Simulation summary

With r²SCAN, we obtain for In substituting for Pd in Ti6PdAu (Pm-3) (1 in 4) an a-axis lattice constant of 5.086 Å, a mean dopant-site bond length (CN = 12) of 2.907 Å and a change in average atomic volume of 1.368 %.